Within r²SCAN+rVV10, a surface O atom (bonded to Si, and to Al of the adsorbate; 0.3 Å below the adsorbate-free surface's top heavy atom) beside the adsorbed product of the step O-H* + AlMe2(OiPr) → O-AlMe(OiPr)* + CH4 on α-cristobalite SiO2(101) surface with 4.9 single silanol groups per nm² (coverage 0.61 × 10¹⁴ cm⁻²) (remark: the product may have lower forms) is found to have a r(O-Si) of 1.59 Å and a bond length between surface O and adsorbate Al of 1.73 Å.